Calculated properties

downeyite (SeO$_2$), +2.25% shear, axes [110] and [001] | r2SCAN+D3(BJ) | average nearest-neighbor distance: 1.687 Å | smallest first-neighbour distance of selenium: 1.629 Å | longest Se–neighbour distance in the first coordination sphere: 1.806 Å
NaCuC2 (space group P4/mmm), +1% uniaxial strain along [100], other dimensions held | r2SCAN | average nearest-neighbor distance: 1.761 Å | smallest first-neighbour distance of carbon: 1.245 Å | longest C–neighbour distance in the first coordination sphere: 1.245 Å